Simulation summary

MoCrIr6 (P4/mmm), -1.5% uniaxial strain along [100] by MS-PBEl => N(E) within ~0.2 eV of E_F 0.571 states/eV per atom, spin polarization around the Fermi energy 39.38 %, highest spin moment of any atom 2.296 μ_B
AlMo2Ti3 (P4/mmm), pressurized to 8 GPa by DFT-LDA => N(E) within ~0.2 eV of E_F 0.990 states/eV per atom
MoIr (Pm-3m) by r²SCAN => N(E) within ~0.2 eV of E_F 1.852 states/eV per atom, average band velocity magnitude at E_F 4.167 10⁵ m/s, energy difference ΔE with respect to the Pmma phase 692.8 meV/atom
A15 Cr3Rh (Pm-3n), +1% biaxial strain in the (001) plane, other dimensions held by r²SCAN => N(E) within ~0.2 eV of E_F 1.528 states/eV per atom, energy difference ΔE with respect to the unstrained lattice 4.925 meV/atom, mean in-plane stress (negative in compression) 6.209 GPa
Se4Zr5 (I4/m) by TM => N(E) within ~0.2 eV of E_F 0.638 states/eV per atom
HfS2Se2Sn (C2/m) by rev-vdW-DF2 => N(E) within ~0.2 eV of E_F 0.232 states/eV per atom
Co2MoPt (I4/mmm) by r²SCAN => N(E) within ~0.2 eV of E_F 0.882 states/eV per atom, average band velocity magnitude at E_F 3.449 10⁵ m/s, spin polarization around the Fermi energy -20.01 %, highest spin moment of any atom 1.122 μ_B
Mn2CoN (P-6m2) by BLYP => N(E) within ~0.2 eV of E_F 1.133 states/eV per atom, average band velocity magnitude at E_F 2.192 10⁵ m/s, spin polarization around the Fermi energy 15.96 %, highest spin moment of any atom 1.118 μ_B
YSe (F-43m) by GGA-PBEsol => N(E) within ~0.2 eV of E_F 0.579 states/eV per atom, average band velocity magnitude at E_F 5.317 10⁵ m/s, G_Hill 6.64 GPa, Hill Young's modulus E_H 19.15 GPa, energy difference ΔE vs. the rock salt (B1) structure 497.7 meV/atom, Poisson's ratio ν_H in the Hill approximation 0.443
Al6FeGa2 (P-62m) by r2SCAN+SOC => N(E) within ~0.2 eV of E_F 0.262 states/eV per atom, highest spin moment of any atom 0.794 μ_B, maximum absolute local orbital moment 0.009 μ_B
AuAgO2 (R-3m) by mBEEF => N(E) within ~0.2 eV of E_F 0.423 states/eV per atom, average band velocity magnitude at E_F 3.315 10⁵ m/s
MoRu5 (Cmmm), biaxially strained by +2% in the (001) plane, cell otherwise fixed by GGA-PBEsol => N(E) within ~0.2 eV of E_F 1.142 states/eV per atom, energy difference ΔE with respect to the unstrained lattice 21.91 meV/atom, mean in-plane stress (negative in compression) 13.05 GPa
In5Ta4Zn (P4/mmm) by r2SCAN+SOC => N(E) within ~0.2 eV of E_F 0.515 states/eV per atom
AsLuSb (P4/nmm), lattice fixed to that of CeAsSb by r²SCAN (remark: doubtful) => N(E) within ~0.2 eV of E_F 0.661 states/eV per atom
AgCl6Mo (R-3) by BEEF-vdW => N(E) within ~0.2 eV of E_F 0.620 states/eV per atom, spin polarization around the Fermi energy 99.97 %, highest spin moment of any atom 0.930 μ_B
HfTiPd2Ge4 (P4mm), on the lattice of HfTiNi2Ge4 by DFT-LDA => N(E) within ~0.2 eV of E_F 0.522 states/eV per atom